formula & space group & method & remark & energy of mixing from NbAu2Ga and TaAu2Ga in the P4/mmm structure [meV/atom] \\
\hline
TaNb2Au6Ga3 & Cmmm, #65 & vdW-DF-C09 & doubtful: it includes the strain energy of another functional's geometry & -1.050 \\